Calculated properties

r²SCAN run on tetragonal Hf₃Sn (I4/mmm), Cᵢ finished: binding energy of one added C atom = 0.78 eV, volume that one added C atom takes up = 7.4 Å³, change of the cell's net moment with one C atom added = 0.00 μB